First-principles data

methylated amorphous SiO2 with 2.8 Si-CH3/nm² and 1.4 OH/nm² (model of SiOCH), methanethiol adsorbed, 1.45 nm² periodic slab model by transition-state theory on optB88-vdW//r2SCAN+rVV10 (remark: not checked against measurements; one patch of a glass that a learned potential made; the slab may have a lower form) => Arrhenius activation energy of molecular desorption (250 °C) 0.55 eV, log10 of the rate constant of molecular desorption in s⁻¹ (150 °C) 9.0, log10 of the rate constant of molecular desorption in s⁻¹ (250 °C) 10.3, log10 of the rate constant of molecular desorption in s⁻¹ (350 °C) 11.1, log10 of the rate constant of molecular desorption in s⁻¹ (450 °C) 11.7